Simulation summary

| Compound | Case | Theory | Remark | Result |
|---|---|---|---|---|
| Ru (0001), bare | reaction SiH(NMe2)3 → Si(NMe2)3* + H* (SiH(NMe2)3 = tris(dimethylamino)silane) at a full inhibitor layer of (dimethylamino)trimethylsilane (bound by SiMe3(NMe2) → SiC5H14N* + ½ H2; 1.9 per nm²), less one molecule per cell,, 10 Pa gas pressure, 1.57 nm² cell | transition-state theory on optB88-vdW//r2SCAN+rVV10 | not checked against measurements; assumes that the H is carried off; with estimated vibrations | log10 of the net rate per site in s⁻¹, ignoring competing reactions (150 °C) 4.3; log10 of the net rate per site in s⁻¹, ignoring competing reactions (250 °C) 4.3; log10 of the net rate per site in s⁻¹, ignoring competing reactions (350 °C) 4.2 |
| amorphous Al₂O₃ surface bearing 7.2 OH groups per nm² | reaction C6H6N* + H2O → aniline + OH* at a full inhibitor layer of aniline (bound by aniline + OH* → C6H6N* + H2O; 4.5 per nm²), 10 Pa gas pressure, 1.11 nm² cell | transition-state theory on rev-vdW-DF2//r2SCAN+rVV10 | r2SCAN+rVV10 missed its lab check on layers' densities and losses; a higher saddle may lie on the way; one patch of a glass that a learned potential made; the loss may only thin the layer; the slab has a lower form | log10 of the net rate per site in s⁻¹, ignoring competing reactions (150 °C) -3.4; log10 of the net rate per site in s⁻¹, ignoring competing reactions (250 °C) -2.7; log10 of the net rate per site in s⁻¹, ignoring competing reactions (350 °C) -2.1; log10 of the net rate per site in s⁻¹, ignoring competing reactions (450 °C) -1.7 |
| amorphous SiO₂ surface bearing 4.1 OH groups per nm² | reaction O-H* + HBpin → O-B(pin)* + H2 (HBpin = pinacolborane), 10 Pa gas pressure, 1.45 nm² cell | transition-state theory on rev-vdW-DF2//r2SCAN+rVV10 | this method missed its lab check on sticking probabilities; one patch of a glass that a learned potential made; the slab has a lower form | log10 of the net rate per site in s⁻¹, ignoring competing reactions (150 °C) -5.0; log10 of the net rate per site in s⁻¹, ignoring competing reactions (250 °C) -4.4; log10 of the net rate per site in s⁻¹, ignoring competing reactions (350 °C) -4.0; log10 of the net rate per site in s⁻¹, ignoring competing reactions (450 °C) -3.7 |
| amorphous Si₃N₄, surface groups: 4.3 NH₂/nm² + 4.3 NH/nm² | reaction N-H* + Ru(EtCp)2 → N-Ru(EtCp)* + EtCpH (Ru(EtCp)2 = bis(ethylcyclopentadienyl)ruthenium) at a full inhibitor layer of acetylacetone (enol) (bound by Hacac + NH2* → C5H7O2* + NH3; 3.4 per nm²), less one molecule per cell,, 10 Pa gas pressure, 1.16 nm² cell | transition-state theory on r2SCAN+rVV10 | not checked against measurements; its edge-sharing tetrahedra may be unusually reactive; one patch of a glass that a learned potential made; the slab has a lower form; with estimated vibrations | log10 of the net rate per site in s⁻¹, ignoring competing reactions (150 °C) -31.1; log10 of the net rate per site in s⁻¹, ignoring competing reactions (250 °C) -25.4; log10 of the net rate per site in s⁻¹, ignoring competing reactions (350 °C) -21.6 |
| amorphous HfO2 with 6.7 OH per nm² | reaction O-H* + HfCl4 → O-HfCl3* + HCl at a full inhibitor layer of ethanol (bound by EtOH + OH* → C2H5O* + H2O; 5.9 per nm²), less one molecule per cell,, 1.19 nm² cell, gas at 10 Pa | transition-state theory on HSE06-D3(BJ)//r2SCAN+rVV10 | not checked against measurements; one patch of a glass that a learned potential made; with estimated vibrations | log10 of the net rate per site in s⁻¹, ignoring competing reactions (150 °C) -4.0; log10 of the net rate per site in s⁻¹, ignoring competing reactions (250 °C) -3.5; log10 of the net rate per site in s⁻¹, ignoring competing reactions (350 °C) -3.1 |
| bare W(110) | reaction MoO2Cl2 → MoOCl2* + O* at a full inhibitor layer of butanal (bound by butanal → C4H7O* + ½ H2; 4.0 per nm²), 1.48 nm² cell, gas at 10 Pa | transition-state theory on rev-vdW-DF2//r2SCAN+rVV10 | not checked against measurements; the inhibitors move aside, over an unknown barrier; the product can fall back, so it assumes a further step that takes 1 s; with estimated vibrations | log10 of the net rate per site in s⁻¹, ignoring competing reactions (250 °C) 1.8; log10 of the net rate per site in s⁻¹, ignoring competing reactions (400 °C) -1.7; log10 of the net rate per site in s⁻¹, ignoring competing reactions (550 °C) -4.0 |